Computed values

When AlGa2PAs2 (P3m1) is calculated with GGA-PBE, the elastic constant C13 is 31.21 GPa, the elastic constant C33 is 141.1 GPa and the elastic constant C44 is 38.20 GPa.
When Al3Ga3P5As (Pmm2) (+0.5% uniaxial deformation along [100]) is calculated with HSE06@PBE, the calculated band gap is 2.14 eV.
We ran DFT-LDA on CuLu3S3Te2 (P-62m) and found that its formation energy is -1.03 eV/atom.
When tetragonal lithium indium oxide (biaxially strained by +3% in the (001) plane) is calculated with GGA-PBEsol, the strain normal to the (001) plane is -3.906 %.
We ran AM05 on Sn3Zr2O10 (Cmmm) and found that its hole mass (harmonic mean over directions) is 1.819 m_e.
When CsSnIBr2 (P4/mmm) (+1% uniaxial strain along [110]) is calculated with PET-MAD-S 1.6 (machine-learned potential), the volume is 42.4 Å³/atom.
We ran GGA-PBE on alpha-magnesium sulfate and found that its calculated smallest direct gap is 5.862 eV.
We ran HSE on InSc4BAs6 (P3m1) and found that its calculated band gap is 0.27 eV.
We ran r²SCAN on Al4S3Se3 (P2/m) (remark: doubtful: it includes the strain energy of another functional's geometry) and found that its formation energy is -1.03 eV/atom.
We ran GGA-PBEsol on nickel orthotellurate (R3) (biaxially strained by -2% in the (0001) plane) and found that its strain normal to the (0001) plane is 2.201 %.
We ran GGA-PBEsol on InBP2 (R3m) (3 GPa) and found that its lattice constant a is 3.567 Å, its lattice constant c is 18.74 Å, its density is 4.525 g/cm³, its mean distance to the nearest neighbour is 2.100 Å, its shortest distance from B to its first shell of neighbours is 1.923 Å and its longest distance from B to its first shell of neighbours is 2.138 Å.
We ran r²SCAN on beta-AlPt and found that its volume is 14.4 Å³/atom.
When MoTe4Br (P-1) (1 GPa) is calculated with PBE0@PBE, the calculated smallest direct gap is 1.794 eV.
When Sb3Se2 (P-42_1m) is calculated with GGA-PBEsol, the formation energy is 0.06 eV/atom.
When Mo3Co (R-3m) is calculated with r²SCAN (remark: not the ground state), the density of states within about 0.4 eV of the Fermi level is 0.919 states/eV per atom and the largest spin moment on one atom is 1.865 μB.
When SnSiGe2 (Cm) (+2% [100] uniaxial strain, lateral dimensions fixed) is calculated with DFT-LDA, the mean distance to the nearest neighbour is 2.460 Å, the shortest distance from Sn to its first shell of neighbours is 2.577 Å and the longest distance from Sn to its first shell of neighbours is 2.649 Å.
We ran GGA-PBEsol on Zn4Te3Se (Pm-3m) and found that its bulk modulus is 68 GPa.
We ran GGA-PBE on GeSn2N4 (Pm) and found that its density is 5.638 g/cm³, its mean distance to the nearest neighbour is 1.958 Å, its lattice constant a is 8.420 Å, its lattice constant b is 3.352 Å, its lattice constant c is 8.672 Å and its β of the conventional cell is 118.2 °.
When Zn2CdMgO4 (Pmm2) is calculated with GGA-PBE, the volume is 13.5 Å³/atom.
When Mg5Se2Te3 (R3m) is calculated with GGA-PBE, the density is 3.515 g/cm³, the mean distance to the nearest neighbour is 2.682 Å, the lattice constant a is 4.453 Å, the lattice constant c is 54.67 Å and the mean distance from the Mg site to its 4 nearest neighbours is 2.732 Å.
We ran AM05 on a 2D sheet of CdSnSSe and found that its calculated smallest direct gap is 0.824 eV.
We ran GW (G0W0@PBE) on monoclinic hafnia (P2_1/c) and found that its calculated band gap is 5.65 eV. As measured, it has a band gap of 5.8 eV (monoclinic).
We ran GGA-PBEsol on ReNiSr2O6 (Fm-3m) (remark: doubtful) and found that its density of states within about 0.2 eV of the Fermi level is 0.605 states/eV per atom and its largest spin moment on one atom is 1.539 μB.
When dicesium trisulfide (Cmc2_1) is calculated with GGA-PBEsol, the bulk modulus is 13 GPa.